{"formula": "AlPtO₄", "sg": "Cmmm", "xc": "r2SCAN", "formation energy [eV per atom]": -1.7}
{"formula": "Tl2OsO6", "sg": "P42/mnm", "xc": "PBE0", "formation energy [eV per atom]": -0.7}